[RPA+ on HSE06's orbitals] zinc-blende ZnSe, Ru diffusing interstitially, neutral, unpaired electrons: 2 (remark: this method missed its lab check): migration barrier (in all three dimensions) = 0.83 eV
[r2SCAN] tetragonal Pt3Ni [No. 123], (102) face, Pt-terminated, with NiPt beneath: tensile surface stress averaged over directions = 3.9 N/m
[r2SCAN+rVV10] tetragonal Ta3Te2 [No. 139]: energy of formation = -0.29 eV/atom
[HSE06] Ba2La2ZnW2O12 [R-3], (10-17) surface, ending in O over O, O and O, from the bulk band edges: electron affinity = 2.63 eV
[r2SCAN] monoclinic IrMgP [No. 14], (010) face, IrMgP-terminated, with IrMgP beneath: work function = 4.12 eV
[r2SCAN with HSE06 band edges] tetragonal Bi4Ni4Hf3 [No. 121], N(Bi) defect, 4c site at fractional coordinates (0, 0.5, 0), growth optimized for forming this defect (remark: further charges may be stable): formation energy with Fermi level at valence band top (charge -1) = 5.91 eV, formation energy with Fermi level at valence band top (charge -2) = 6.08 eV, formation energy with Fermi level at valence band top (charge -3) = 6.75 eV, formation energy with Fermi level at valence band top (charge -4) = 7.44 eV
[r2SCAN] tetragonal TaNdNaKO5 [No. 129], self-localized hole: trapping energy = 0.81 eV, level above valence band = 2.54 eV, distortion energy = 1.73 eV
[HSE06] trigonal Zn2CaSb2 [No. 164], (0001) face, Zn-terminated, with Sb beneath, from the bulk band edges: ionization energy = 4.40 eV